Computed values

[DD-RSH-CAM] Al8SbAs7 (F-43m), Pb on Al's site, an ordered alloy, on the 16e site with 4 As neighbours at a mean 2.48 Å (remark: this method missed its lab check): most positive stable charge state = 1 e
[r2SCAN with HSE06 band edges] ordered Mg0.5Zn0.5O (#26), Fe at the Mg position, ordered alloy (remark: this method missed its lab check): most positive stable charge state = 1 e, lowest thermodynamically stable charge state = 0.00 e
[DD-RSH-CAM] rutile MgF2 (P42/mnm), Bi on Mg's site (remark: the carriers may be the host's own; a charge may not be stable): most positive stable charge state = 3 e
[DFT-HSE06] BiSbTe3 (#10), F at the Te position, ordered alloy, 1e site, first shell of 2 Sb and 4 Bi atoms, mean neighbour distance 3.23 Å (remark: this method missed its lab check): most positive stable charge state = 1 e, lowest thermodynamically stable charge state = -1 e
[DFT-HSE06] ordered ZnSe0.25S0.75 (#215), La at the Zn position, ordered alloy (remark: this method missed its lab check): most positive stable charge state = 1 e, lowest thermodynamically stable charge state = 0.00 e
[DD-RSH-CAM] Al7BN8 (#8), Cr in an interstitial position, ordered alloy (remark: a lower state may be missing; this method missed its lab check): most positive stable charge state = 3 e, lowest thermodynamically stable charge state = -3 e
[DD-RSH-CAM] ordered Ga0.25Al0.75P (#215), C at the Al position, ordered alloy (remark: this method missed its lab check): most positive stable charge state = 1 e, lowest thermodynamically stable charge state = -1 e
[DFT-HSE06] MgZn7Se8 (F-43m), Pt on Mg's site, an ordered alloy: most positive stable charge state = 1 e